Calculated properties

According to a collision-limit estimate on CCSD(T)//PBE0-D3(BJ) with Lindemann falloff, the gas-phase reaction CH3C(CH2)CCH → CH2C(CH2)CCH + H (remark: not checked against measurements; the program warned about an electronic state) has an upper bound on the rate constant as log10(k/s⁻¹), 300 °C, 100 Pa N2 of -17.6.